Calculated properties

| Crystal | Case | Method | Remark | Thermodynamic charge-state transition energy (+2/+1) from the valence band top of GaN [eV] |
|---|---|---|---|---|
| (V_N + H) near the interface of polar-oriented GaN with overlying Si3N4 | N-face GaN(000-1)/Si3N4, interface no. 2, 6.0 Å on the GaN side | r2SCAN | one site in one model; a metastable level in HSE06; the passivant doesn't stay bonded at the defect; the same calculation in HSE06 missed its lab check | 1.80 |